Calculated properties

At the HSEsol level, Ga₄TeSe₂S [No. 156] shows a theoretical minimum direct band gap of 1.292 eV.
At the HSE06@PBE level, InGaSeTe [R3m] shows a theoretical minimum direct band gap of 0.861 eV.
According to PBE, Nb3Zr2N5 [R-3m] has an atomic volume of 11.3 Å^3/atom.
According to PBE, MnP-type NiSi [Pnma] (at 5 GPa) has an average DOS within approximately ±0.2 eV of the Fermi level of 0.245 states/eV per atom.